Ba2MoTcO6 (Fm-3m, no. 225), j: 0.62, double counting: following, bands: r2scan, kelvin: 600 by r2SCAN+DMFT at 600 K with J = 0.62 eV -> magnetic-ion share of the DMFT DOS at the gap edge where that share is smaller (0 if gapless or if a wide band sets the gap) 0.00 %
GaSb2 (R-3m, no. 166) by r2SCAN+rVV10 -> theoretical density 5.66 g cm⁻³, energy relative to the most stable decomposition products 220 meV atom⁻¹, E_coh 2.79 eV/atom, total density of states (TDOS) at EF 0.20 per eV per atom
HfTiWAu (P4/nmm) by r2SCAN -> theoretical density 14.29 g cm⁻³, E_coh 5.88 eV/atom, total density of states (TDOS) at EF 0.732 per eV per atom
ZnTiSb2O6 (R3, no. 146) by r2SCAN+rVV10 -> computed band-gap energy 3.0 eV